Formula	System	Theory	Remark	Change in adsorption energy from the clean surface (positive if weaker) [eV]
Ru(dmpd)2 adsorbed on Ru(0001) precovered with 7.5 O per nm²	1.59 nm² cell, dmpd: 2,4-dimethylpentadienyl	RPBE//rev-vdW-DF2	the same calculation in rev-vdW-DF2 missed its lab check on clean surfaces	-0.19